Simulation summary

DFT (r2SCAN) run on HfB₂ contact on InGaAs₂(110) finished: γ_int = 1.65 J m⁻²
DFT (r2SCAN) run on Ga contact on GaSb(100) finished: γ_int = 0.523 J m⁻²
DFT (r2SCAN) run on Hf₂Si contact on Si(111) finished: γ_int = 1.02 J m⁻²
DFT (r2SCAN) run on NbB₂ contact on InP(110) finished: γ_int = 1.18 J m⁻²
DFT (r2SCAN) run on In contact on AlGaSb₂(001) finished: γ_int = 0.234 J m⁻²
DFT (r2SCAN) run on Y contact on AlGaAs₂(001) finished: γ_int = -3.36 J m⁻²
DFT (r2SCAN) run on Gd3Si5 on GaSb(001) finished: γ_int = 0.281 J m⁻²
DFT (r2SCAN) run on ScSi contact on CdTe(110) finished: γ_int = -0.0331 J m⁻²
DFT (r2SCAN) run on CoSi₂ contact on GaP(110) finished: γ_int = 1.42 J m⁻²
DFT (r2SCAN) run on Ga on BP(110) finished: γ_int = 1.34 J m⁻²
DFT (r2SCAN) run on Y contact on InP(110) finished: γ_int = -4.67 J m⁻²
DFT (r2SCAN) run on Ta contact on BeTe(001) finished: γ_int = 1.14 J m⁻²
DFT (r2SCAN) run on Os on InAs(001) finished: γ_int = 1.88 J m⁻²
DFT (r2SCAN) run on Ti₂AlC contact on GaAs(100) finished: γ_int = -0.149 J m⁻²
DFT (r2SCAN) run on VGe₂ contact on Si(111) finished: γ_int = 0.918 J m⁻²
DFT (r2SCAN) run on K contact on InP(110) finished: γ_int = -0.0878 J m⁻²